HSE12 run on beta-molybdenum digermanide, +4.5% shear strain between [001] and [100] finished: calculated band gap = 0.00 eV [measured: unstrained MoGe2 (phase not stated): band gap 0 eV (metallic, no gap)]
r²SCAN+rVV10 run on monoclinic AlInS3 (C2/m) finished: energy of formation = -0.98 eV per atom
DFT (LDA) run on tetragonal Ac2CaO4 (I4/mmm) finished: calculated band gap = 2.34 eV
DFT-PBEsol run on CsRbV2N4 (F-43m) finished: elastic Debye temperature = 390.6 K